First-principles data

Al on Si's site with added H near the interface of nitrided SiO2 on the polar faces of 4H-SiC, interface 1, nitrided SiO<sub>2</sub> against the Si face ((0001)) of 4H-SiC, 5.8 Å into the 4H-SiC by HSE (remark: one site in one model) → integrated spin density in charge state 0 0.00 μB